Calculated properties

Ac4N2Se3 (space group C2/m) by PBEsol => mean distance between the Se site and its first-shell neighbors 3.260 angstrom
BaIn$_{2}$Ga$_{2}$ intermetallic (space group I4/mmm, no. 139), biaxial ε$_{∥}$ = +3.6%, (110) plane by r²SCAN => D(E) averaged from about 0.2 eV below to about 0.2 eV above E$_{F}$ 0.265 states/eV per atom, ΔE vs. the undeformed cell 18.13 meV per atom, average in-plane normal stress (+ tensile, − compressive) 2.907 GPa
Sr$_{2}$AgIn$_{3}$ intermetallic (space group Cm, no. 8) by MACE-MPA-0 (machine-learned potential) => average volume per atom 29.4 A^3/atom
SrCa$_{2}$Ga$_{3}$ intermetallic (space group P4/mmm, no. 123) by WC => formation energy from the elements -0.42 eV atom⁻¹
barium calcium bismuth bromide BaCaBiBr (space group R$\bar{3}$m, no. 166) by r²SCAN => mean electronic dielectric constant ε$_{∞}$ 5.548, n$_{avg}$ (long-wavelength limit, mean over directions) 2.356, n$_{e}$ − n$_{o}$ -0.157
Au$_{3}$Cu$_{5}$ intermetallic (space group Cmmm, no. 65), biaxial ε$_{∥}$ = -1.2%, (001) plane by r²SCAN => average volume per atom 13.7 A^3/atom
cadmium hafnium nitride CdHfN$_{2}$ (space group R$\bar{3}$m, no. 166) by MVS => theoretical E$_{g}$ (direct) 2.967 eV
Hf$_{2}$GeN$_{4}$ (space group I$\bar{4}$2d, no. 122) by r²SCAN => mass density 9.043 g/cm^3, mean NN distance 1.916 angstrom, unit-cell parameter a 7.340 angstrom, c-axis lattice parameter 6.621 angstrom, mean bond length at the Hf site for 8-fold coordination 2.434 angstrom, mean bond length at the Ge site for 8-fold coordination 2.410 angstrom
Ti$_{3}$C$_{2}$N (space group P$\bar{3}$m1, no. 164), +2.4% [1$\bar{1}$00] uniaxial strain by SevenNet-l3i5 (machine-learned potential) (remark: without LO-TO splitting) => highest-frequency Γ mode without LO–TO splitting 658 1/cm
calcium copper selenide CaCu$_{2}$Se$_{2}$ (space group P$\bar{3}$m1, no. 164) by MACE-MPA-0 (machine-learned potential) (remark: without LO-TO splitting) => highest-frequency Γ mode without LO–TO splitting 190 1/cm
rubidium potassium oxide RbKO$_{6}$ (space group C2/m, no. 12) by HSE03 (remark: without LO-TO splitting) => highest-frequency Γ mode without LO–TO splitting 1409 1/cm
tin silicide SnSi$_{3}$ (space group P$\bar{6}$m2, no. 187), +1% [0001] uniaxial strain by PET-OMat-S (machine-learned potential) => average volume per atom 24.1 A^3/atom